First-principles data

compound & symmetry & theory & excess of the smallest direct bandgap over the fundamental bandgap at the DD-r2SCANH level [eV] \\
\hline
BeGeN2 & P41212 & DD-r2SCANH with spin-orbit coupling & 0.06 \\
ZrSiP$_{2}$N$_{6}$ & #15 & DD-r2SCANH with spin-orbit coupling & 0.00 \\
dolomite-type SrMg(CO$_{3}$)$_{2}$ & - & DD-r2SCANH with spin-orbit coupling & 0.24 \\
Cs$_{2}$KScBr$_{6}$ & #225 & DD-r2SCANH with spin-orbit coupling & 0.00 \\